Calculated properties

According to r2SCAN+rVV10, C20H20I3N4O2Re (P-1) has a bulk over shear modulus of 2.81, a longitudinal sound speed of 2.50 km/s, a transverse sound speed of 1.23 km/s, a mean sound speed of 1.38 km/s, a Debye temperature of 177 K and a minimum lattice thermal conductivity of 0.51 W/(m K).
According to r²SCAN, tetragonal LaYCo₄P₄ (P4/mmm) (remark: metallic, and in good metals electrons carry most of the heat) has a bulk over shear modulus of 1.57, a longitudinal sound speed of 6.11 km/s, a transverse sound speed of 3.58 km/s, a mean sound speed of 3.97 km/s, a Debye temperature of 481 K and a minimum lattice thermal conductivity of 1.2 W/(m K).